We ran r²SCAN+D3(BJ)-ATM on Sr₂Cu₂ZnO₂S₂(100) in I4/mmm (slab thickness = 7.9 Å) and found that its ionization potential (IP) is 4.18 eV. When CsBr₃(010) in Pnma (slab thickness = 13.1 Å) is calculated with r²SCAN, the ionization potential (IP) is 6.31 eV. We ran HSE on the (010) surface of PbSnS2 in Pmmn (5.8 Å film) and found that its ionization potential (IP) is 4.59 eV. When Al₂NP(110) in Pmc2₁ (slab thickness = 15.1 Å) is calculated with r²SCAN+D3(BJ)-ATM, the ionization potential (IP) is 5.39 eV. When the (100) surface of CsCuBr3 in I4/mmm (3.7 Å film) is calculated with HSE, the ionization potential (IP) is 6.41 eV. When the (110) surface of Mg2MnGaN4 in Pmn21 (8.5 Å film) is calculated with MS1, the ionization potential (IP) is 3.90 eV. We ran AM05 on a two-dimensional (2D) nanosheet of HfTiPt₂Se₈ (remark: doubtful) and found that its ionization potential (IP) is 5.29 eV. When the (10-10) surface of TlCoCl3 in P63/mmc (17.6 Å film) is calculated with r²SCAN, the ionization potential (IP) is 5.95 eV. When the (11-20) surface of K4NaAt5 in R-3m (5.0 Å film) is calculated with GGA-PBEsol, the ionization potential (IP) is 5.36 eV. When TlAuI₆(100) in C2/m (slab thickness = 14.7 Å) is calculated with GGA-PBEsol, the ionization potential (IP) is 5.72 eV. We ran r²SCAN+D3(BJ) on Ag₂HgGeS₃Te(010) in Cm (slab thickness = 12.0 Å) and found that its ionization potential (IP) is 5.88 eV. We ran GGA-PBEsol on ordered GaP₀.₅As₀.₅(11-20) in R-3m (slab thickness = 9.8 Å) and found that its ionization potential (IP) is 4.95 eV. When Mg₂CdZnO₄(11-20) in P3m1 (slab thickness = 5.0 Å) is calculated with HSEsol, the ionization potential (IP) is 6.41 eV. We ran HSE on a two-dimensional (2D) nanosheet of ordered Hf₀.₂₅Zr₀.₇₅S₂ and found that its ionization potential (IP) is 7.08 eV. We ran r²SCAN+D3(BJ) on a two-dimensional (2D) nanosheet of ordered GaSe₀.₂₅S₀.₇₅ in C2/m (layer number N = 1) and found that its ionization potential (IP) is 6.30 eV. When Rh2O3(II)-type Ga₂O₃(010) (slab thickness = 5.0 Å) is calculated with r²SCAN, the ionization potential (IP) is 6.76 eV. When InBr₂(001) in Pnna (slab thickness = 15.5 Å) is calculated with HSE, the ionization potential (IP) is 7.19 eV. We ran r²SCAN on Cd₅ZnS₂Se₄(10-10) in P31m (slab thickness = 18.9 Å) and found that its ionization potential (IP) is 6.02 eV. When Se(Br) in a sheet of ScBr₃ (x_Se = 16.7%) is calculated with sX-LDA, the ionization potential (IP) is 7.42 eV. We ran HSE06+D3 on a two-dimensional (2D) nanosheet of InGa₂Te₂Se in Cm (layer number N = 1) and found that its ionization potential (IP) is 5.50 eV. When a two-dimensional (2D) nanosheet of Sn₂ZnO₃ in Pmmn (number of layers: 2) is calculated with HISS, the ionization potential (IP) is 5.08 eV. We ran GGA-PBEsol on the (010) surface of Pb3Zn2S2Te3 in Cm (4.1 Å film) and found that its ionization potential (IP) is 5.21 eV. When the (010) surface of Mg2Cd2ZnS5 in Cm (4.0 Å film) is calculated with PBEsol+D3, the ionization potential (IP) is 6.23 eV. When CaBiO₂I(100) in I4mm (slab thickness = 6.0 Å) is calculated with optB86b-vdW, the ionization potential (IP) is 4.22 eV.